Computed values

VCl3 (R-3), sheet, 1 layer; LDA; work function: 5.90 eV
AuAg (Pmmn), (010) surface, 10.1 Å film; PBE; density of states within about 0.2 eV of the Fermi level: 0.272 states/eV per atom
NbRh (P4/mmm), (110) surface, 10.0 Å film; r2SCAN; calculated band gap: 0.00 eV; vs lab value: bulk NbRh (L1_0, P4/mmm): band gap = 0 eV (a metal, no gap)
Ga₃AlAs₄ (Cm), v_Ga× center (site 1 of 3), 32-atom simulation cell; r²SCAN+D3(BJ); largest spin moment on one atom: 0.180 μB
ruthenium monophosphide, thin (100)-oriented layer, thickness ~8 Å, As replacing the outermost P atoms; PBEsol; density of states within about 0.2 eV of the Fermi level: 0.798 states/eV per atom
ZrTa₂C₃ (C2/m), W_Ta center (site 2 of 2), 25% W doping; LAK; density of states within about 0.4 eV of the Fermi level: 0.286 states/eV per atom
Be₃CdS₃Se(11-20) surface (R3m), 7.2 Å thick layer; PBEsol; surface energy: 0.27 J/m²
Ti₂Nb₂C₃N (I4/mmm); PET-OMat-S (machine-learned potential); bulk modulus: 276 GPa
NaLi₃Cl₄ (Pm-3m); rev-vdW-DF2; highest zone-centre vibration of the computed cell: 272.4 cm⁻¹; energy of mixing from NaCl and LiCl in the Fm-3m structure: 32.38 meV/atom
La₃Sn₇(100) surface (Cmmm), 6.8 Å thick layer; LDA; mean distance to the nearest neighbour: 3.151 Å; distance between the film's outermost nuclei: 4.817 Å; shortest distance between two atoms: 2.869 Å
BaAg₂HfO₄(010) surface (C2/m), 5.1 Å thick layer; PBEsol; ionization energy: 4.04 eV
HfTiN₂(110) surface (P4/mmm), 4.4 Å thick layer; PET-OMat-S (machine-learned potential); surface energy: 1.16 J/m²
CoPt₂NiSi₄ (Pm), Cu_Ni center, 1 out of 4; PBEsol; substitution energy: 1.33 eV
SrMgSe₂ (R-3m), v_Mg× center, -1.5% equibiaxial strain in (0001) ∥ cubic {111}, supercell size: 28 atoms, pure elemental reservoirs; PBEsol (remark: doubtful); formation energy: 4.98 eV
LiNi₂Sn(110) surface (Fm-3m), 4.2 Å thick layer; PBE; work function: 3.83 eV
VW(010) surface (Cmmm), 4.4 Å thick layer; LDA; density of states within about 0.2 eV of the Fermi level: 1.399 states/eV per atom
MgZn₅S₃Te₃ (Pm), Li_Zn center (site 2 of 5), 1 out of 10; r2SCAN; lattice constant a: 7.115 Å; lattice constant b: 4.031 Å; lattice constant c: 10.14 Å; mean distance from the doped site to its 4 nearest neighbours: 2.554 Å; change in volume per atom: -0.780 %
InAl3N4 (P3m1); r2SCAN; formation energy: -1.15 eV per atom
Sn3S4Se2, Cl substituting for S (site 2 of 4) in a sheet, 1 in 12; PBE (remark: doubtful: it includes the strain energy of another functional's geometry); substitution energy: -0.75 eV
rutile (titania), (001) facet, 7.4 Å thick layer; PBE; mean distance to the nearest neighbour: 1.881 Å; distance between the film's outermost nuclei: 5.956 Å; shortest distance between two atoms: 1.811 Å
In₅GaSe₄S₂ (Cm); rev-vdW-DF2; volume: 28.0 Å³ per atom
In₂Ga₄SeS₅, v_S× center (site 1 of 5) in a sheet, 36-atom simulation cell; HSE06 (remark: doubtful); ionization energy: 5.77 eV
In₃Ga₂As₅(100) surface (I-4m2), 8.5 Å thick layer; PBE; surface energy: 0.47 J/m²
Ga₃PAsSb(11-20) surface (P3m1), 4.1 Å thick layer; PBE; mean distance to the nearest neighbour: 2.420 Å; distance between the film's outermost nuclei: 3.029 Å; shortest distance between two atoms: 2.317 Å